First-principles data

[hybrid DFT (HSE06)] tetragonal perovskite BaTiO3, Ir_Ba (remark: the perfect host is probably unstable at 0 K): shortest Ir–O separation, defect charge +2 = 1.91 angstrom, off-center distance of the Ir dopant, charge state +2 = 1.03 angstrom, shortest Ir–O separation, defect charge +1 = 1.92 angstrom, off-center distance of the Ir dopant, charge state +1 = 1.04 angstrom, shortest Ir–O separation, defect charge 0 = 1.96 angstrom, off-center distance of the Ir dopant, charge state 0 = 1.56 angstrom
[r2SCAN+rVV10] polar o-HfO2 co-doped on the cation sublattice with Ba (3.12%) and Ta (6.25%), relaxed lattice parameters and positions (zero stress), one Hf29Ta2BaO64 SQS, no configurational averaging: mean Z* of Ta = 6.20 e, mean Z* of Hf = 5.22 e, mean Z* of Ba = 2.92 e, mean Z* of O = -2.61 e